Computed values

r²SCAN gives Mo in an interstitial position in sinoite (Si2ON2) (remark: the spin is unsure; a lower state may be missing) a number of unpaired electrons (q = +3) of 3, a number of unpaired electrons (q = +2) of 4, a number of unpaired electrons (q = +1) of 5, a number of unpaired electrons (q = 0) of 2, a number of unpaired electrons (q = -1) of 1 and a number of unpaired electrons (q = -2) of 0.0.